First-principles data

Q: What does rev-vdW-DF2 give for CO adsorbed on Si-terminated NiSi2(111) precovered with 7.8 CO per nm² (1.15 nm² cell) (remark: the surface itself rearranges; an adsorbed state may be short-lived; the layer has a lower arrangement that the search missed; the layer is metastable)?
A: The closest C(ads)–Si(surf) contact is 1.88 angstrom, the closest C(ads)–Ni(surf) contact is 2.08 angstrom, the closest O(ads)–Si(surf) contact is 1.72 angstrom and the d(C–O) in the adsorbate is 1.41 angstrom.